AgMg6Sc3 (space group P2_1/m, monoclinic) | r2SCAN | Sc-3d N(E_F) per eV per Sc atom 1.15 | Ag-4d N(E_F) per eV per Ag atom 0.025
ZnPd4Ni2 (space group C2/m, monoclinic) | r2SCAN | Ni-3d N(E_F) per eV per Ni atom 1.43 | Pd-4d N(E_F) per eV per Pd atom 0.55 | Zn-3d N(E_F) per eV per Zn atom 0.010
ZnCuCa (space group Pnma, orthorhombic) | r2SCAN | Ca-3d N(E_F) per eV per Ca atom 0.57 | Cu-3d N(E_F) per eV per Cu atom 0.067 | Zn-3d N(E_F) per eV per Zn atom 0.006
ZnAg12Mg3 (space group P4/mmm, tetragonal) | r2SCAN | Ag-4d N(E_F) per eV per Ag atom 0.035 | Zn-3d N(E_F) per eV per Zn atom 0.003
Am3AlFeS7 (space group P6_3, hexagonal) | r2SCAN | Fe-3d N(E_F) per eV per Fe atom 0.53 | Al-3p N(E_F) per eV per Al atom 0.012 | Am-6d N(E_F) per eV per Am atom 0.074 | Am-5f N(E_F) per eV per Am atom 1.85 | S-3p N(E_F) per eV per S atom 0.16
Pd5ScY4 (space group P4/mmm, tetragonal) | r2SCAN | Y-4d N(E_F) per eV per Y atom 0.67 | Sc-3d N(E_F) per eV per Sc atom 0.77 | Pd-4d N(E_F) per eV per Pd atom 0.18
Ni14FeTa (space group P4/mmm, tetragonal) | r2SCAN | Ta-5d N(E_F) per eV per Ta atom 0.44 | Fe-3d N(E_F) per eV per Fe atom 0.42 | Ni-3d N(E_F) per eV per Ni atom 1.15
PdLa2Sb2 (space group P6_3mc, hexagonal) | r²SCAN+rVV10 | La-5d N(E_F) per eV per La atom 0.20 | La-4f N(E_F) per eV per La atom 0.012 | Pd-4d N(E_F) per eV per Pd atom 0.042 | Sb-5s N(E_F) per eV per Sb atom 0.001 | Sb-5p N(E_F) per eV per Sb atom 0.031
PdNaH2 (space group P4/mmm, tetragonal) | r2SCAN | Pd-4d N(E_F) per eV per Pd atom 0.19 | H-1s N(E_F) per eV per H atom 0.078
Cr3Fe3SiAs2 (space group P-62m) | r2SCAN | Cr-3d N(E_F) per eV per Cr atom 0.75 | Fe-3d N(E_F) per eV per Fe atom 0.72 | Si-3p N(E_F) per eV per Si atom 0.14 | As-4s N(E_F) per eV per As atom 0.025 | As-4p N(E_F) per eV per As atom 0.17
Bi2Y4AsS (space group P2/m, monoclinic) | r²SCAN+rVV10 | Y-4d N(E_F) per eV per Y atom 0.43 | Bi-6s N(E_F) per eV per Bi atom 0.002 | Bi-6p N(E_F) per eV per Bi atom 0.11 | As-4s N(E_F) per eV per As atom 0.004 | As-4p N(E_F) per eV per As atom 0.060 | S-3p N(E_F) per eV per S atom 0.043
AlGa2V6 (space group P-1, triclinic) | r2SCAN | V-3d N(E_F) per eV per V atom 0.97 | Ga-4s N(E_F) per eV per Ga atom 0.019 | Ga-4p N(E_F) per eV per Ga atom 0.15 | Al-3p N(E_F) per eV per Al atom 0.094
Mn4Na3F12 (space group Im-3, cubic) | r²SCAN+U | Mn-3d N(E_F) per eV per Mn atom 0.53 | F-2p N(E_F) per eV per F atom 0.10
SrGa4Al2 (space group Immm) | r2SCAN | Sr-4d N(E_F) per eV per Sr atom 0.51 | Ga-4s N(E_F) per eV per Ga atom 0.037 | Ga-4p N(E_F) per eV per Ga atom 0.21 | Al-3p N(E_F) per eV per Al atom 0.20
Hf4Co2In5 (space group P2/m) | r2SCAN | Hf-5d N(E_F) per eV per Hf atom 0.40 | Co-3d N(E_F) per eV per Co atom 0.24 | In-5s N(E_F) per eV per In atom 0.015 | In-5p N(E_F) per eV per In atom 0.15
ZnRu5Ta2B2 (space group P4/mbm, tetragonal) | r2SCAN | Ta-5d N(E_F) per eV per Ta atom 0.48 | Ru-4d N(E_F) per eV per Ru atom 0.60 | Zn-3d N(E_F) per eV per Zn atom 0.049 | B-2p N(E_F) per eV per B atom 0.078
Sn2InPt2PdCe3 (space group Amm2, orthorhombic) | r2SCAN | Ce-5d N(E_F) per eV per Ce atom 0.32 | Ce-4f N(E_F) per eV per Ce atom 1.44 | Pd-4d N(E_F) per eV per Pd atom 0.069 | Pt-5d N(E_F) per eV per Pt atom 0.080 | In-5s N(E_F) per eV per In atom 0.019 | In-5p N(E_F) per eV per In atom 0.21
Ga3RhNi2Hf3 (space group P-62m, hexagonal) | r2SCAN | Hf-5d N(E_F) per eV per Hf atom 0.49 | Ni-3d N(E_F) per eV per Ni atom 0.28 | Rh-4d N(E_F) per eV per Rh atom 0.40 | Ga-4s N(E_F) per eV per Ga atom 0.011 | Ga-4p N(E_F) per eV per Ga atom 0.23
RuNb2Ta2 (space group I4/mmm, tetragonal) | r2SCAN | Ta-5d N(E_F) per eV per Ta atom 0.41 | Nb-4d N(E_F) per eV per Nb atom 0.57 | Ru-4d N(E_F) per eV per Ru atom 0.37
ZrCaP2 (space group R-3m, rhombohedral) | r2SCAN | Ca-3d N(E_F) per eV per Ca atom 0.069 | Zr-4d N(E_F) per eV per Zr atom 0.15 | P-3p N(E_F) per eV per P atom 0.099
D024 TiPt3 (space group P63/mmc) | r2SCAN | Ti-3d N(E_F) per eV per Ti atom 0.26 | Pt-5d N(E_F) per eV per Pt atom 0.18
W2As3 (space group C2/m, monoclinic) | r2SCAN | W-5d N(E_F) per eV per W atom 0.53 | As-4s N(E_F) per eV per As atom 0.016 | As-4p N(E_F) per eV per As atom 0.17
Sn2GaIn2Mg (space group Ibam, orthorhombic) | r2SCAN | In-5s N(E_F) per eV per In atom 0.13 | In-5p N(E_F) per eV per In atom 0.22 | Ga-4s N(E_F) per eV per Ga atom 0.17 | Ga-4p N(E_F) per eV per Ga atom 0.15 | Sn-5s N(E_F) per eV per Sn atom 0.037 | Sn-5p N(E_F) per eV per Sn atom 0.34
Y2RhGe2 (space group P4/mbm) | r2SCAN | Y-4d N(E_F) per eV per Y atom 0.65 | Rh-4d N(E_F) per eV per Rh atom 0.37 | Ge-4s N(E_F) per eV per Ge atom 0.013 | Ge-4p N(E_F) per eV per Ge atom 0.15